Simulation summary

Calculations on the gas-phase reaction HfCpCl3 + cyclo[OSiH2OSiH2OSiH2] → Hf(OSiH2OSiH2OSiH2(cyclo[CHCHCHCHCH]))Cl3 (second reactant: a molecular model of a siloxane ring of three Si; surface modeled: silica) with PW6B95-D3(BJ)//ωB97X-D3(BJ) (remark: not checked against measurements; another of the model's groups binds in the highest saddle, which may lie too low) yield a ΔH‡ (298 K, singlet path, vs. separated reactants) of 134.9 kJ/mol.

With r2SCAN+rVV10, we obtain for the reaction O-BiCl2* + Sb(SiMe3)3 → O-BiCl(Sb(SiMe3)2)* + SiMe3Cl (ligand swap with a co-reactant; following O-H* + BiCl3 → O-BiCl2* + HCl; the grafted Bi is bonded to one O of the surface) on α-cristobalite SiO2(101) with 4.9 single silanols per nm² (1.63 nm² cell) (remark: not checked against measurements) an adsorption energy before reaction (negative if bound) of -1.14 eV, an energy of reaction between isolated reactants and isolated products of -0.97 eV, a ΔE_rxn from the separated reactants to the adsorbed products, prior to desorption of -1.19 eV and an E_des of the gaseous product of 0.22 eV.

With ωB97M-V//ωB97X-D3(BJ), we obtain for the gas-phase protolysis Ni(EtCp)2 + HI → Ni(EtCp)I + EtCpH (EtCpH: 1-ethylcyclopentadiene) (remark: this method missed its lab check on activation energies) an activation enthalpy at 298 K relative to the separated reactants on the triplet surface of 55.6 kJ/mol.

With r²SCAN, we obtain for P at the Σ11 symmetric tilt grain boundary of bcc Mo with boundary plane (113) and tilt axis [1-10] (one impurity atom per 0.99 nm²) (remark: only its sign was checked against measurements) a free-surface minus interface segregation energy per solute atom (Rice-Wang, negative = embrittling), with the most stable site on either fracture surface of -0.84 eV and a W_sep(segregated) − W_sep(clean), solute at the lowest-energy site on either fracture surface of -0.14 J m-2.

Calculations on one F atom on suspended graphene with a hexagonal hexavacancy whose 6 edge carbons are substituted with N (at the transition state for permeation) with r2SCAN+rVV10 yield a distance from the midplane of the sheet of 2.18 Å, an AIM atomic charge q(F) of -0.40 e, a magnetic moment in the PAW sphere of F of 0.50 Bohr magnetons, a shortest guest–sheet F–N distance of 2.21 Å, a shortest guest–sheet F–C distance of 2.37 Å and a displacement of the most displaced sheet atom of 0.02 Å.

Calculations on interstitial B in VSi2 (P6222) with r²SCAN (remark: not checked against measurements) yield a defect formation energy relative to the lowest-energy B site at the Si-rich limit where a native defect becomes spontaneous of 0.45 eV.

With HISS, we obtain for N_Si–H complex near the SiO₂/Si(001) interface (model 2) (8.3 Å from interface 1 on the Si side) (remark: one site in one model; shallow levels aren't counted; the passivant doesn't stay bonded at the defect) a stable charge state throughout the Si band gap of 0.00 e.

With r²SCAN, we obtain for the recoil ejection of TiO from the surface of initially adsorbate-free TiN(100) slab with O added at an areal density of 8.4 nm⁻² (outward-normal kick to the whole TiO group incl. shared ligands, 5 Ti-N and 1 O-Ti bonds to the surface, Ti 1.80 Å below the highest atom, 0.71 nm² cell, 0 K) a mean partial charge from Bader analysis on the titanium attached to it before momentum transfer of 2.17 e.